Q: What does HSE06 give for a near-interface O vacancy complexed with 2 F atoms at a-SiO$_2$/β-Ga$_2$O$_3$($\bar{2}$01) (1.0 Å into the β-Ga2O3 from interface 1) (remark: one site in one model; this method missed its lab check)?
A: The ε(+1/0) above the β-Ga$_2$O$_3$ valence band maximum is 0.87 eV.

Task: estimate the TASK result for C on O's site with added H near the interface of amorphous Al2O3 on β-Ga2O3(-201) (0.8 Å into the β-Ga2O3 from interface 1) (remark: one site in one model; a metastable level in HSE06; the same calculation in HSE06 missed its lab check).
Answer: ε(0/-1) above the β-Ga$_2$O$_3$ valence band maximum 1.65 eV